{"compound": "Al-P bond breaking by HCl(aq) in AlP modeled as an AlCl2(H2O)-PH2 cluster", "system": "3 additional explicit water molecules, 1 M preassociated etchant, incoming ligand binds to the metal first", "method": "r2SCAN-D4/SMD//B3LYP-D4", "remark": "this method missed its lab check; includes the metal's uptake of water; the metal may hold too few waters", "Gibbs energy of the reactant complex relative to the separated reactants (25 °C) [kJ/mol]": 0.7, "Gibbs energy of the first transition state relative to the separated reactants (H transfer, 25 °C) [kJ/mol]": 4.7, "Gibbs energy of the first intermediate relative to the separated reactants (with the bond whole and no new group other than water on the metal, 25 °C) [kJ/mol]": -94.4, "Gibbs energy of the second transition state relative to the separated reactants (Al-Cl forms, 25 °C) [kJ/mol]": -40.8, "Gibbs energy of the second intermediate relative to the separated reactants (with the bond whole and a new group other than water on the metal, 25 °C) [kJ/mol]": -68.6, "Gibbs energy of the third transition state relative to the separated reactants (Al-P breaks, 25 °C) [kJ/mol]": -64.7}
{"compound": "the aqueous cleavage of the Si-O bond of Si(CH2NH2)(OH)2-OSiH3 (a cluster model of a low-k film or a silane's monolayer) by water", "system": "3 further explicit waters, in pure water, associative path", "method": "PBE0-D3(BJ)/SMD//B3LYP-D4", "remark": "this method missed its lab check", "Gibbs energy of the reactant complex relative to the separated reactants (25 °C) [kJ/mol]": -9.4, "Gibbs energy of the first transition state relative to the separated reactants (Si-O forms and H transfer, 25 °C) [kJ/mol]": 44.4, "Gibbs energy of the intermediate relative to the separated reactants (adduct, 25 °C) [kJ/mol]": 11.0, "Gibbs energy of the second transition state relative to the separated reactants (Si-O breaks, 25 °C) [kJ/mol]": 34.7, "Gibbs energy of the product complex relative to the separated reactants (25 °C) [kJ/mol]": -9.3}
{"compound": "aqueous Zr–O cleavage reaction between NH2OH (reacting at its O site) and Zr(OH)3-OZr(OH)3 (a molecular model of ZrO2)", "system": "3 additional explicit waters, etchant concentration 1 mol/L, via initial coordination of the entering group to the metal", "method": "LC-ωPBE-D3(BJ)/SMD//B3LYP-D4", "remark": "this method missed its lab check; includes the metal's uptake of water; the metal may hold too few waters; forms with a further bridge, which can be much lower, were left out", "Gibbs energy of the reactant complex relative to the separated reactants (25 °C) [kJ/mol]": -52.0, "Gibbs energy of the intermediate relative to the separated reactants (with the bond whole and a new group other than water on the metal, 25 °C) [kJ/mol]": -95.5, "Gibbs energy of the second transition state relative to the separated reactants (Zr-O breaks, 25 °C) [kJ/mol]": -44.8, "Gibbs energy of the product complex relative to the separated reactants (25 °C) [kJ/mol]": -70.2}
{"compound": "oxidation of the In–As bond in the InAs cluster model In(OH)2(H2O)-AsH2 by H2O2 in aqueous solution", "system": "without extra explicit H₂O, c(etchant) = 1 mol/L, stepwise oxidation route", "method": "ωB97M-V/SMD//B3LYP-D4", "remark": "this method missed its lab check; includes the metal's uptake of water; the metal may hold too few waters", "Gibbs energy of the reactant complex relative to the separated reactants (25 °C) [kJ/mol]": 3.5, "Gibbs energy of the first intermediate relative to the separated reactants (with the bond whole and no new group other than water on the metal after the oxidant has split, 25 °C) [kJ/mol]": -227.3, "Gibbs energy of the second intermediate relative to the separated reactants (with the bond whole and no new group other than water on the metal after the oxidant has split, 25 °C) [kJ/mol]": -252.0, "Gibbs energy of the third transition state relative to the separated reactants (In-O forms, 25 °C) [kJ/mol]": -241.2, "Gibbs energy of the third intermediate relative to the separated reactants (with the bond whole and a new group other than water on the metal after the oxidant has split, 25 °C) [kJ/mol]": -252.0, "Gibbs energy of the fourth transition state relative to the separated reactants (In-As breaks, 25 °C) [kJ/mol]": -236.0}
{"compound": "aqueous cleavage of the Si-O bond of Si(OH)2-O in the ring Si(OH)2O(SiH2O)2 (a cluster model of strained SiO2) by two HF", "system": "1 M pre-complexed etchant, +3 explicit H2O, associative route", "method": "LC-ωPBE-D3(BJ)/SMD//B3LYP-D4", "remark": "this method missed its lab check", "Gibbs energy of the reactant complex relative to the separated reactants (25 °C) [kJ/mol]": 28.4, "Gibbs energy of the first transition state relative to the separated reactants (Si-F forms, 25 °C) [kJ/mol]": 55.0, "Gibbs energy of the intermediate relative to the separated reactants (adduct, 25 °C) [kJ/mol]": 45.1, "Gibbs energy of the second transition state relative to the separated reactants (Si-O breaks and 3 H transfers, 25 °C) [kJ/mol]": 51.1, "Gibbs energy of the product complex relative to the separated reactants (25 °C) [kJ/mol]": 5.7}
{"compound": "oxidation of the Si-Si linkage in SiF3-SiH(SiH3)2 (a molecular model of silicon) in aqueous media with H2O2 as the oxidant", "system": "3 more waters included explicitly, 1 mol dm⁻³ etchant, oxidation proceeds stepwise", "method": "ωB97M-V/SMD//B3LYP-D4", "remark": "this method missed its lab check", "Gibbs energy of the reactant complex relative to the separated reactants (25 °C) [kJ/mol]": 27.7, "Gibbs energy of the first transition state relative to the separated reactants (Si-O forms and H transfer, 25 °C) [kJ/mol]": 35.4, "Gibbs energy of the intermediate relative to the separated reactants (adduct, 25 °C) [kJ/mol]": 29.2, "Gibbs energy of the second transition state relative to the separated reactants (Si-O forms, Si-Si breaks, O-O breaks and H transfer, 25 °C) [kJ/mol]": 59.2, "Gibbs energy of the product complex relative to the separated reactants (25 °C) [kJ/mol]": -501.7}
{"compound": "oxidation of the Si-Si bond in the SiGeSn cluster model Si(SiH3)(SnH3)(OH)-SiH3 by aqueous H2O2", "system": "3 more waters included explicitly, 1 mol dm⁻³ etchant, oxidation proceeds stepwise", "method": "PBE0-D3(BJ)/SMD//B3LYP-D4", "remark": "this method missed its lab check", "Gibbs energy of the reactant complex relative to the separated reactants (25 °C) [kJ/mol]": 18.3, "Gibbs energy of the first transition state relative to the separated reactants (Si-O forms and H transfer, 25 °C) [kJ/mol]": 61.8, "Gibbs energy of the intermediate relative to the separated reactants (adduct, 25 °C) [kJ/mol]": 63.0, "Gibbs energy of the second transition state relative to the separated reactants (Si-O forms, Si-Si breaks, O-O breaks and 2 H transfers, 25 °C) [kJ/mol]": 96.2, "Gibbs energy of the product complex relative to the separated reactants (25 °C) [kJ/mol]": -475.8}
{"compound": "the aqueous cleavage of the Ti-O bond of TiF3-OSi(OH)3 (a cluster model of a silicate of Ti) by HF2⁻", "system": "3 further explicit waters, etchant at 1 mol/L, a path on which the metal first binds the new group", "method": "ωB97M-V/C-PCM//B3LYP-D4", "remark": "this method missed its lab check; includes the metal's uptake of water; the metal may hold too few waters; forms with a further bridge, which can be much lower, were left out", "Gibbs energy of the reactant complex relative to the separated reactants (25 °C) [kJ/mol]": -72.7, "Gibbs energy of the first transition state relative to the separated reactants (Ti-F forms and H transfer, 25 °C) [kJ/mol]": -34.5, "Gibbs energy of the first intermediate relative to the separated reactants (with the bond whole and a new group other than water on the metal, 25 °C) [kJ/mol]": -86.9, "Gibbs energy of the second transition state relative to the separated reactants (Ti-F forms, 25 °C) [kJ/mol]": -52.2, "Gibbs energy of the second intermediate relative to the separated reactants (with the bond whole and a new group other than water on the metal, 25 °C) [kJ/mol]": -79.1, "Gibbs energy of the third intermediate relative to the separated reactants (with the bond whole and a new group other than water on the metal, 25 °C) [kJ/mol]": -105.5}